DFT results

[rev-vdW-DF2] Cl in place of one Si atom in the top plane of the Co/Si-terminated CoSi(100) surface, Cl relaxes off the site: height h of Cl above the top atoms of the bare surface = 1.05 Å, distance of Cl from the ideal lattice position = 1.43 Å, shortest d(Cl–Co) = 2.24 Å, partial charge on Cl from Bader analysis = -0.50 e, largest atomic displacement in the host lattice = 0.10 Å
[rev-vdW-DF2] substitutional Cl on one Al site 2.9 Å below the Al-terminated NiAl(100) surface (remark: run without spin, though it may be magnetic): height h of Cl above the top atoms of the bare surface = -3.24 Å, distance of Cl from the ideal lattice position = 0.39 Å, shortest d(Cl–Ni) = 2.38 Å, shortest d(Cl–Al) = 2.59 Å, partial charge on Cl from Bader analysis = -0.72 e, largest atomic displacement in the host lattice = 0.42 Å
[rev-vdW-DF2] substitutional Cl impurity at a lattice site 1.2 Å beneath the (110) surface of Rh, Cl shifts off the site during geometry optimization: height h of Cl above the top atoms of the bare surface = 1.02 Å, distance of Cl from the ideal lattice position = 2.22 Å, shortest d(Cl–Rh) = 2.52 Å, partial charge on Cl from Bader analysis = -0.43 e, largest atomic displacement in the host lattice = 0.05 Å
[rev-vdW-DF2] substitutional Cl atom in the top layer of W(110), Cl moves off-site on relaxation: height h of Cl above the top atoms of the bare surface = 1.52 Å, distance of Cl from the ideal lattice position = 2.02 Å, shortest d(Cl–W) = 2.45 Å, partial charge on Cl from Bader analysis = -0.61 e, largest atomic displacement in the host lattice = 0.09 Å
[rev-vdW-DF2] substitutional chlorine impurity on a host site 2.2 Å below the stepped (211) face of iridium, Cl moves off-site on relaxation (remark: metastable, as the impurity lies over 1 eV lower away from the site): height h of Cl above the top atoms of the bare surface = -2.10 Å, distance of Cl from the ideal lattice position = 0.86 Å, shortest d(Cl–Ir) = 2.29 Å, partial charge on Cl from Bader analysis = -0.26 e, largest atomic displacement in the host lattice = 0.38 Å
[rev-vdW-DF2] chlorine atom adsorbed on the Al termination of Al₃Ta(110), Cl coverage 1.4 atoms/nm², lowest-energy site: height h of Cl above the top atoms of the bare surface = 2.03 Å, shortest d(Cl–Al) = 2.40 Å, partial charge on Cl from Bader analysis = -0.86 e
[rev-vdW-DF2] Al-terminated RuAl(100) with subsurface interstitial Cl, areal chlorine concentration 1.4 nm⁻², lowest-energy configuration with the atom in the first 2.15 Å below the surface (remark: a host atom moved far off its site): height h of Cl above the top atoms of the bare surface = -1.94 Å, shortest d(Cl–Ru) = 2.20 Å, shortest d(Cl–Al) = 2.29 Å, partial charge on Cl from Bader analysis = -0.93 e
[rev-vdW-DF2] Cl in place of one Si atom 5.1 Å below the Si/Ti-terminated Ti5Si3(0001) surface: height h of Cl above the top atoms of the bare surface = -5.21 Å, distance of Cl from the ideal lattice position = 0.18 Å, shortest d(Cl–Ti) = 2.50 Å, partial charge on Cl from Bader analysis = -1.07 e, largest atomic displacement in the host lattice = 0.09 Å
[rev-vdW-DF2] substitutional Cl on one Si site 2.5 Å below the Si-terminated (112) surface of tetragonal MoSi₂ (remark: metastable, as a structure with a displaced host atom lies lower): height h of Cl above the top atoms of the bare surface = -2.43 Å, distance of Cl from the ideal lattice position = 0.06 Å, shortest d(Cl–Mo) = 2.53 Å, shortest d(Cl–Si) = 2.68 Å, partial charge on Cl from Bader analysis = -0.66 e, largest atomic displacement in the host lattice = 0.42 Å
[rev-vdW-DF2] subsurface chlorine occupying an interstitial position in Al-terminated theta-CuAl₂(001), 1.4 chlorine atoms per nm², in the most stable of the sites lying 2.15 to 4.3 Å under the surface (remark: metastable, as a structure with a displaced host atom lies lower): height h of Cl above the top atoms of the bare surface = -3.93 Å, shortest d(Cl–Al) = 2.33 Å, partial charge on Cl from Bader analysis = -1.16 e